Computed values

1. anatase TiO2 with 3 Sn for Ti in 8 formula units, one quasi-random cell, stress-free, space group P2, the ideal anatase cell's axes a ≤ b: PBEsol on r²SCAN+rVV10 geometries (remark: not checked against measurements) average Born effective charge of Sn along the a axis 4.78 e, average Z*bb(Sn) 4.78 e, mean Z*cc(Sn) 4.44 e, average Born effective charge of Ti along the a axis 5.76 e, average Z*bb(Ti) 5.76 e, mean Z*cc(Ti) 5.20 e